Q: What does HSE06 give for the titanium-lithium pair (Ti_Hf–Li_i) in monoclinic HfO2 (q = 0, S = 1/2, approximately C1 symmetry)?
A: The summed spin population Σρ(Hf) is 0.01 electrons, the summed spin population Σρ(Li) is 0.03 electrons, the summed spin population Σρ(O) is 0.08 electrons and the summed spin population Σρ(Ti) is 0.88 electrons.